Calculated properties

Calculations on InRu4Nb3 (No. 166) with HSE06 yield a density of states within about 0.4 eV of the Fermi level of 0.800 states/eV per atom.
With PET-OMAD-S (machine-learned potential), we obtain for a neutral Si-on-Ge antisite (site 3 of 7) in Ge7SiC4 (P3m1) (36-atom cell, from the pure elements) a formation energy of -0.61 eV.